Computed values

TiN(111)–Hf0.5Zr0.5O2–TiN(111) sandwich structure with Hf0.5Zr0.5O2 in the orthorhombic phase, Zr atom (bonded to 4 O at 2.20 to 2.29 Å and 1 N at 2.27 Å; bonded to the added N; 2.4 Å into the orthorhombic Hf0.5Zr0.5O2 from the electrode's outer plane that the polarization points towards) at interstitial N (1.4 Å outside the electrode's outer plane that the polarization points towards) in a stack | LAK ΔSCF on r2SCAN geometries (remark: atoms' shifts narrowly missed their lab check; one small model of the interface; the stack's own moments are left out; the oxide's binding energies are probably too high) | Zr 3d chemical shift with respect to ZrF4 vapour (solid's binding energy from the Fermi level, vapour's from the vacuum level): -11.01 eV